Ni1 Pd6 Zn5 (Cmmm) was studied in r2SCAN meta-GGA, where its DOS at the Fermi level equals 0.32 per eV per atom.
Within r2SCAN+rVV10, Ba2 Bi3 Pd5 (Ibam) is found to have a DOS at the Fermi level of 0.65 per eV per atom.
Ge1 Mg2 Pt5 (Pbam) was studied in r2SCAN meta-GGA, where its DOS at the Fermi level equals 0.12 per eV per atom.
Ga1 Mn1 Rh1 (P63/mmc) was studied in r2SCAN meta-GGA, where its DOS at the Fermi level equals 0.39 per eV per atom.
Within r2SCAN meta-GGA, Al6 Pd1 (Cmcm) is found to have a DOS at the Fermi level of 0.38 per eV per atom.
Within r2SCAN meta-GGA, In1 O6 Rh1 Sr2 (Fm-3m) is found to have a DOS at the Fermi level of 0.41 per eV per atom.
Ag5 Al4 (I4/mmm) was studied in r2SCAN meta-GGA, where its DOS at the Fermi level equals 0.33 per eV per atom.
Se1 Te1 V1 (P-1) was studied in r2SCAN+rVV10, where its DOS at the Fermi level equals 0.32 per eV per atom.
Within r2SCAN meta-GGA, Cu2 Ge2 Ni3 (R-3m) is found to have a DOS at the Fermi level of 0.44 per eV per atom.
zirconium monochloride (ZrCl) (P-3m1) was studied in r2SCAN+rVV10, where its DOS at the Fermi level equals 0.40 per eV per atom.
Ge1 Sb1 V6 (Pm-3) was studied in r2SCAN meta-GGA, where its DOS at the Fermi level equals 1.00 per eV per atom.
Within r2SCAN meta-GGA, Rh1 Sn1 V6 (Pm-3) is found to have a DOS at the Fermi level of 0.89 per eV per atom.